Computed values

Task: estimate the r²SCAN result for substitutional bismuth on the zinc site (BiZn) in cubic ZnS.
Answer: bismuth Bader net charge at a total defect charge of +1 1.32 e, bismuth Bader net charge at a total defect charge of 0 0.94 e and bismuth Bader net charge at a total defect charge of -1 0.57 e

Q: What does r²SCAN give for substitutional bismuth on the tellurium site (BiTe) in paratellurite (TeO₂)?
A: The bismuth Bader net charge at a total defect charge of +1 is 2.07 e and the bismuth Bader net charge at a total defect charge of -1 is 2.02 e.

Q: What does r²SCAN give for Bi on W's site in WO3 (P21/c)?
A: The bismuth Bader net charge at a total defect charge of +3 is 2.51 e, the bismuth Bader net charge at a total defect charge of -1 is 2.74 e and the bismuth Bader net charge at a total defect charge of -3 is 2.16 e.